First-principles data

bare Rh(111), surface Rh atom (bonded to 9 Rh, and to Cl of the adsorbate; level with the adsorbate-free surface's top heavy atom; one of 4 alike) beside the adsorbed product of the step TaCl5 → TaCl4* + Cl*, coverage 1.01 per nm² by PBEsol ΔSCF on r²SCAN+rVV10 geometries (remark: its lab check passed, but had no case like this; the product may have lower forms) => Rh 3d5/2 BE (vs. E_F, one-point calibration to experiment) 306.89 eV, Rh 3d5/2 relative binding energy (substrate line set to zero) -0.33 eV